Computed values

the gas-phase dissociative ionization e⁻ + MoH(CO)3 → MoH(CO)2⁺ + CO + 2 e⁻ / PBE0-D3(BJ)//ωB97X-D3(BJ) (remark: not checked against measurements; a ground state's spin is unsure) / thermochemical threshold energy at 0 K: 9.16 eV
gas-phase ion-pair formation e⁻ + Si(SiMe3)Cl3 → Si(SiMe3)Cl2⁺ + Cl⁻ + e⁻ / ωB97M-V//ωB97X-D3(BJ) (remark: not checked against measurements) / thermochemical threshold energy at 0 K: 7.71 eV